Calculated properties

r2SCAN on a learned potential's paths gives aluminum vacancy (V_Al) diffusion in 211 MAX phase Ta2AlC (path: the easiest) a migration barrier of 0.64 eV.
r2SCAN gives the random-alloy phase of Zr5Ge2.25Ir0.75 (P63/mcm) a formation energy of -0.81 eV/atom.